DFT results

Crystal	Case	Method	Remark	O 1s core-level binding energy (CLBE, from the surface's pre-adsorption vacuum level, aligned to one measured peak) [eV]	EB(O 1s) − EB(substrate O 1s) [eV]
HfO2 (amorphous, 6.7 surface OH per nm²)	surface O atom (bonded to 2 Hf, and to C of the adsorbate; 2.3 Å below the adsorbate-free surface's top heavy atom) beside intact adsorbed CF2, coverage 0.84 × 10¹⁴ cm⁻²	PBEsol ΔSCF on r2SCAN+rVV10 geometries	its lab check passed, but had no case like this; one small patch, and a learned potential made the glass; partly dissociated, with a bond stretched by over 18%; at best metastable, as a reacted form is lower; a bond of the surface opens	536.20	1.69